Computed values

With LDA, we obtain for a N(Ge) center in cubic Si4GeC3 (space group #215) (substitution level 1/4) (remark: doubtful: it includes the strain energy of another functional's geometry) a substitution energy E_sub of -5.22 eV.
Calculations on a Ge(Al) center (site 1 of 2) in monoclinic ordered Ga0.75Al0.25As (space group #8) (substitution level 1/4) with PBEsol yield a substitution energy E_sub of 1.40 eV.
With r2SCAN+rVV10, we obtain for a Cu(Pt) center (site 3 of 4) in monoclinic ordered PtGe0.25Si0.75 (space group #6) (substitution level 1/16) (remark: doubtful: it includes the strain energy of another functional's geometry) a substitution energy E_sub of 1.32 eV.
With PET-OMat-S+D3(BJ) (machine-learned potential), we obtain for an In(Mo) center in hexagonal ordered W0.5Mo0.5S2 (space group #187) (substitution level 1/4) a substitution energy E_sub of 4.78 eV.
With r²SCAN, we obtain for Ru substituting for Ti in TiNbO4 (space group Pmma) (1 in 4) a substitution energy E_sub of 5.43 eV.
Calculations on an As(Te) center (site 1 of 2) in monoclinic Cu2CdGeTe4 (space group #5) (doped at 1 in 20, biaxially strained by +0.75% in the (110) plane) with PBE+rVV10L (remark: doubtful: it includes the strain energy of another functional's geometry) yield a substitution energy E_sub of 0.68 eV.
With MS2, we obtain for a S(Cl) center in hexagonal HCdOCl (space group #186) (substitution level 1/8) (remark: doubtful: it includes the strain energy of another functional's geometry) a substitution energy E_sub of 2.77 eV.
With optB88-vdW, we obtain for a Ga(Sn) center (next to 1 Ge and 3 Si) in rhombohedral ordered Sn0.5Ge0.25Si0.25 (space group #160) (substitution level 1/14) (remark: doubtful: it includes the strain energy of another functional's geometry) a substitution energy E_sub of -0.02 eV.
With PBE, we obtain for an As(O) center in sinoite (disilicon dinitride oxide) (substitution level 1/6) a substitution energy E_sub of 6.74 eV.
With RPBE, we obtain for a Cd(Li) center in trigonal RbLi2H3 (space group #164) (substitution level 1/8) (remark: doubtful: it includes the strain energy of another functional's geometry) a substitution energy E_sub of 1.97 eV.
Calculations on Ti substituting for Sc in ScAu2 (space group I4/mmm) (1 in 9) with PET-OMAD-S (machine-learned potential) yield a substitution energy E_sub of 1.08 eV.
Calculations on N substituting for C (site 1 of 2) in Si3C2Ge (space group P21) (1 in 8) with PET-OMat-S (machine-learned potential) yield a substitution energy E_sub of 0.09 eV.
With r²SCAN, we obtain for a Se(S) center in pyrite-type CdS2 (space group #205) (substitution level 1/16) a substitution energy E_sub of 0.15 eV.
With r²SCAN, we obtain for a La(Y) center in FeB-type YNi (substitution level 1/16) a substitution energy E_sub of 0.37 eV.
Calculations on a P(As) center (site 1 of 2) in orthorhombic ordered Cu2Sb0.25As0.75 (space group #38) (substitution level 1/6) with r²SCAN (remark: doubtful: it includes the strain energy of another functional's geometry) yield a substitution energy E_sub of 0.04 eV.
Calculations on a Cu(Ag) center in L12 AgAu3 (substitution level 1/8) with PET-OMat-S (machine-learned potential) yield a substitution energy E_sub of 0.16 eV.
Calculations on a Sn(Si) center in 1H-CaAlSi (substitution level 1/8) with PBE+D3 yield a substitution energy E_sub of 0.42 eV.
Calculations on Cd substituting for Ag (site 2 of 4) in AgAlTe2 (space group Pm) (1 in 8) with PET-OMat-S (machine-learned potential) yield a substitution energy E_sub of -0.39 eV.
Calculations on a P(Se) center (next to 3 Pt) in trigonal HfPtSe4 (space group #164) (substitution level 1/16) with PET-OMAD-S (machine-learned potential) (remark: doubtful: it includes the strain energy of another functional's geometry) yield a substitution energy E_sub of 0.63 eV.
Calculations on a Sb(Sn) center in trigonal SnSi3C2Ge2 (space group #156) (substitution level 1/4) with RPBE (remark: doubtful: it includes the strain energy of another functional's geometry) yield a substitution energy E_sub of 1.35 eV.
Calculations on a Ga(Si) center in tetragonal ordered Ge0.75Si0.25 (space group #115) (substitution level 1/8) with PBE (remark: doubtful) yield a substitution energy E_sub of -0.01 eV.
With PBE, we obtain for a Cu(K) center (site 4 of 4) in monoclinic K6Cl5Br (space group #10) (substitution level 1/12) a substitution energy E_sub of 3.61 eV.
Calculations on Si substituting for Al in TlAlF4 (space group I4/mcm) (1 in 4) with LDA (remark: doubtful: it includes the strain energy of another functional's geometry) yield a substitution energy E_sub of 3.57 eV.
Calculations on a Se(Bi) center (site 2 of 2) in tetragonal YScPt2Bi2 (space group #115) (substitution level 1/8) with PBE (remark: doubtful: it includes the strain energy of another functional's geometry) yield a substitution energy E_sub of 0.14 eV.